Simulation summary

β-Si3N4, sulfur atom occupying a nitrogen lattice site (SN), 2c (on the threefold axis) N site, charge -1, no free-carrier scattering, 1e20 defects/cm³, averaged over directions by PBEsol (partly with r2SCAN force constants) + T-matrix and Boltzmann transport (remark: the same calculation in r2SCAN missed its lab check on dopants that give free carriers; the defect's scattering is probably a little low; this method makes the pure crystal's conductivity far too high) → 1/κ_defective − 1/κ_pristine at 300 K 5.9 m K/kW